Calculated properties

HSE06 predicts that a V_O–F pair near the orthorhombic Hf$_{0.5}$Zr$_{0.5}$O$_2$(100)/amorphous Al$_2$O$_3$ heterointerface (d$_{int}$ = 0.7 Å (in a-Al$_2$O$_3$, from interface #1)) (remark: one site in one model; shallow levels aren't counted) has a stable charge across the gap of orthorhombic Hf0.5Zr0.5O2 of 1 e.